Calculated properties

Task: estimate the r²SCAN+rVV10 result for the reaction Si2H6(g) → Si2H5* + H* (dissociative adsorption) at two neighbouring top atoms (bare Si and bare Si) on H/Si(111) surface, H-covered everywhere but the reaction site (cell cross-section 1.15 nm² parallel to the surface).
Answer: ΔZPE_ads before reaction 0.01 eV and ZPE(product) − ZPE(separated reactants) 0.05 eV

Task: estimate the r²SCAN+rVV10 result for the reaction O-H* + Ti(OiPr)4 → O-Ti(OiPr)3* + iPrOH (first ligand exchange) on Ge(100)-2×1 covered by OH and H (one each per dimer), same-side OH arrangement along the dimer row (cell cross-section 1.28 nm² parallel to the surface).
Answer: ΔZPE_ads before reaction 0.05 eV and zero-point vibrational energy (ZPVE) correction to the reaction energy between separated reactants and separated products 0.05 eV

Q: What does r²SCAN+rVV10 give for the reaction Hf(NMe2)4 → Hf(NMe2)3* + NMe2* (dissociative adsorption) on bare monoclinic HfO2(-111) (cell cross-section 1.31 nm² parallel to the surface)?
A: The ΔZPE_ads before reaction is -0.01 eV.

Task: estimate the r²SCAN+rVV10 result for the reaction O-SiH(NMe2)2* + O3 → O-SiH(NMe2)(NMeCH2-OOOH)* (oxidant's insertion; following O-H* + SiH(NMe2)3 → O-SiH(NMe2)2* + HNMe2; the grafted Si is bonded to one O of the surface) on α-cristobalite SiO2(101) with 4.9 single Si-OH groups per nm² (cell cross-section 1.63 nm² parallel to the surface) (remark: an electron probably moves on adsorption; the surface has already gained unpaired spins).
Answer: ΔZPE_ads before reaction 0.02 eV

Q: What does r²SCAN+rVV10 give for the ligand transfer O* + Hacac → O-H* + acac*, which hands acac to a top Al atom (originally bonded to 3 O) on bare α-Al2O3(0001) (1.37 nm² cell)?
A: The zero-point energy correction to the pre-reaction adsorption energy is 0.03 eV and the ZPVE correction to ΔE_rxn (product relative to separated reactants) is 0.04 eV.

Q: What does r²SCAN+rVV10 give for the reaction H(g) + NH2* → NH* + H2(g) (abstraction by a radical) at a surface C atom on 4H-SiC(000-1) slab with the remaining surface sites capped by H atoms (H on an adjacent C atom, 0.98 nm² surface cell)?
A: The ZPE correction to E_ads (before reaction) is 0.02 eV and the change in zero-point energy from isolated reactants to isolated products is -0.11 eV.

Q: What does r²SCAN+rVV10 give for the reaction N-Si(SiCl3)Cl2* + NH3 → N-Si(SiCl3)Cl(NH2)* + HCl (co-reactant's ligand exchange; following N-H* + Si2Cl6 → N-Si(SiCl3)Cl2* + HCl; the grafted Si is bonded to one NH of the surface; SiCl3 = trichlorosilyl) on β-Si3N4(0001) with 6.0 NH2 and 6.0 NH per nm² (1.50 nm² cell)?
A: The ΔZPE_ads before reaction is 0.15 eV and the zero-point vibrational energy (ZPVE) correction to the reaction energy between separated reactants and separated products is -0.06 eV.

Q: What does r²SCAN+rVV10 give for the reaction HfCl4 → HfCl3* + Cl* (dissociative adsorption) on bare MgO(100) (1.41 nm² cell)?
A: The ΔZPE_ads before reaction is 0.02 eV.

Task: estimate the r²SCAN+rVV10 result for the etch step HF(g) → F (on 1 In and 1 Zn) + H (on 1 O) (HF splitting its H-F bond, starting over In and O) on clean amorphous InGaZnO4 surface (simulation cell with a 1.16 nm² cross-section parallel to the surface) (remark: one patch of a glass that a learned potential made).
Answer: zero-point energy correction to the pre-reaction adsorption energy 0.06 eV and ZPVE correction to ΔE_rxn (product relative to separated reactants) 0.11 eV

Q: What does r²SCAN+rVV10 give for the ligand transfer O* + Htfac → O-H* + tfac* (tfac = trifluoroacetylacetonate), which hands tfac to a top Zn atom (originally bonded to 3 O) on bare wurtzite ZnO(10-10) (1.34 nm² cell)?
A: The zero-point energy correction to the pre-reaction adsorption energy is 0 eV and the ZPVE correction to ΔE_rxn (product relative to separated reactants) is 0.01 eV.

Q: What does r²SCAN+rVV10 give for the etch step NF3(g) → 3 F (each on 1 Al) + N (on 1 Al and 1 N) (NF3 breaking its N-F bond) on bare AlN(10-10) (0.93 nm² cell)?
A: The ZPE correction to E_ads (before reaction) is 0.04 eV and the ZPE correction to ΔE_rxn (product relative to separated reactants) is -0.02 eV.